Calculated properties

hydroxyl-terminated MgO(111) with 13.1 bridging OH groups per square nanometer, F atom (bonded to W; one of 6 alike) of intact adsorbed WF6, adsorbed at a surface density of 1.09 × 10¹⁴ per cm² / r2SCAN ΔSCF on r2SCAN+rVV10 geometries (remark: its lab check passed, but had no case like this; at best metastable, as a reacted form is lower; a bond of the surface opens; less sure, as electrons probably drifted into a level that the hole pulls down) / F 1s core ionization energy (relative to the vacuum level of the surface with no adsorbate, calibrated using one experimental peak) 687.24 eV